Computed values

## BeZn3Te4 (I-42m)
HSE06, on the structure from r2SCAN+rVV10, of the electrons alone, at long wavelengths results
refractive index n (HSE06): 2.689
HSE06-calculated refractive-index anisotropy Δn: 0.008